formula	symmetry	system	experiment	theory	remark	result
OsCoV2	P4/mmm, tetragonal	-	-	OFR2	doubtful: it includes the strain energy of another functional's geometry	energy relative to the composition-weighted average of VCo and VOs in their Pm-3m forms -32.50 meV atom⁻¹
TiV2Ag2S6 (010)	C2/m, monoclinic	9.9 Å film	-	PET-MAD-S 1.6 (machine-learned potential)	-	surface energy 0.36 J m-2
La8Bi3Te4Se	R-3m	I substituting for Te (site 2 of 2), 1 in 8	-	HISS	-	D(E) averaged from about 0.4 eV below to about 0.4 eV above EF 0.426 states/eV per atom
4H-Ge (10-11)	P63/mmc, hexagonal	10.9 Å film, hydrogen-capped	-	DFT (LDA)	-	E_vac − E_CBM 3.90 eV
Ti3Ru4Zn	R-3m	-	-	DFT-PBEsol	-	elastic constant C33 357.1 GPa; elastic constant C44 96.89 GPa; isotropic Poisson ratio (VRH) 0.315; polycrystalline longitudinal sound velocity 6.228 km s⁻¹; polycrystalline transverse sound velocity 3.240 km s⁻¹; Debye temperature from elastic constants 449.5 K
Sc3Mg5	Cmmm, orthorhombic	V_Sc^0 (8-fold site), 32-atom cell	-	hybrid DFT (HSE06)	-	D(E) averaged from about 0.4 eV below to about 0.4 eV above EF 0.671 states/eV per atom
Ag4Pt	I4/m, tetragonal	-	-	r²SCAN+D3(BJ)	-	calculated bandgap energy 0.00 eV
Ag4Al5	I4/mmm	-	-	DFT-PBEsol	without LO-TO splitting	highest Γ-point phonon frequency 271 1/cm
Ga4Au3Ba2Ge	C222, orthorhombic	Si_Ga (site 2 of 3), 1 in 12	-	DFT (r2SCAN)	-	D(E) averaged from about 0.4 eV below to about 0.4 eV above EF 0.444 states/eV per atom
6H-ZnS	P63mc, hexagonal	-	a = 3.82, c = 18.72 Å (6H)	DFT (r2SCAN)	-	lattice parameter a 3.809 angstrom; c 18.68 angstrom
Pt2KCsO4 (010)	Amm2, orthorhombic	12.7 Å film	-	hybrid DFT (HSE06)	-	workfunction 3.89 eV
Sn4Ir4In2Ca (001)	I-42m, tetragonal	4.8 Å film	-	SevenNet-l3i5 (machine-learned potential)	-	surface energy 0.76 J m-2
Al4Pt2Ti	R-3m, rhombohedral	-	-	HSE12s	-	calculated bandgap energy 0.00 eV
rock-salt ScSe (110)	Fm-3m, cubic	15.3 Å film	-	r²SCAN+D3(BJ)	-	surface energy 1.13 J m-2
Al2Ru3Mo	P4/mmm, tetragonal	-	-	hybrid DFT (HSE06)	-	D(E) averaged from about 0.2 eV below to about 0.2 eV above EF 0.428 states/eV per atom
TlCuMnSe2	I-4m2	Bi substituting for Mn, 1 in 5	-	PET-OMat-S (machine-learned potential)	not the ground state	ΔE_sub 1.39 eV
BiBO3 (100)	P21/c, monoclinic	12.4 Å film	-	DFT (LDA)	-	E_vac − E_CBM 2.56 eV
ZnKP	P-6m2, hexagonal	-	-	hybrid DFT (HSE06)	-	lattice parameter a 4.082 angstrom; c 5.156 angstrom; ρ 3.023 g/cm³; mean distance to the closest neighbouring atom 2.736 angstrom; shortest interatomic distance 2.357 angstrom
PtV8	I4/mmm, tetragonal	-	-	PET-OMat-S (machine-learned potential)	-	min. optical phonon freq. at Γ (imag. as negative) 123.7 1/cm
BiSnSbTe4	P2/m, monoclinic	atomically thin sheet, 1 layer	-	LAK	-	ionization potential (IP) 4.81 eV
SnCdPb2Te4	R3m, rhombohedral	V_Pb^0 (site 1 of 2), 32-atom cell, from the pure elements	-	DFT-PBEsol	-	formation energy E_f 1.40 eV
VTiO4	P212121, orthorhombic	-	-	hybrid DFT (HSE06)	-	calculated bandgap energy 2.23 eV
SrNi2TeO6	R3	neutral Ni vacancy (site 2 of 2), 40-atom cell	-	PBEsol+DMFT	-	maximum long-time d-shell magnetic moment in the paramagnetic phase 1.853 μB; largest instantaneous d-shell moment m_inst 1.902 μB
paraelectric SnPS3	-	-	-	hybrid DFT (HSE06)	-	calculated maximum bandgap in the neighbourhood of the Fermi energy 2.443 eV; calculated HOMO-LUMO energy gap ΔEHL 2.443 eV